When the orthorhombic Ni$_{3}$P(110) surface in #62 (no spin) is calculated with r²SCAN+rVV10, the surface energy per unit area is 2.04 J/m².
We ran r²SCAN on the cubic O$_{4}$SnW(211) surface in #198 and found that its surface energy per unit area is 0.30 J/m².